Simulation summary

HSE06 predicts that MnAgO2 (C2/m) (+1% (100) biaxial strain) (remark: not the ground state) has a minimum optical phonon frequency ω_min at the Γ point (imaginary modes negative) of 84.23 cm⁻¹.
rev-vdW-DF2 predicts that ZnAg2GeTe4 (I-42m) has an E_f of -0.17 eV/atom.
LDA predicts that WZ GaAs (under biaxial strain of +3% in the (11-20) plane, other dimensions fixed) has a minimum optical phonon frequency ω_min at the Γ point (imaginary modes negative) of 59.87 cm⁻¹.
HSE06 predicts that CrCuO2 (Cmcm) (at p = 1.5 GPa) has a total magnetic moment per atom of 0.00 μB per atom.
MACE-MPA-0 (machine-learned potential) predicts that InAg6Al (P-6m2) has an E_f of -0.05 eV/atom.
HSE06+D3(BJ) predicts that CB4Cl6O (R3m) (at p = 3 GPa) (remark: without LO-TO splitting) has a highest optical phonon frequency at Γ of 2279 cm⁻¹.
SevenNet-0 (machine-learned potential) gives ordered MgMnSi0.5Ge0.5 (Imma) (remark: not the ground state) an E_f of -0.16 eV/atom.
GGA-PBEsol predicts that ordered In0.2Ga0.8N (R3m) (remark: without LO-TO splitting) has a highest optical phonon frequency at Γ of 717 cm⁻¹.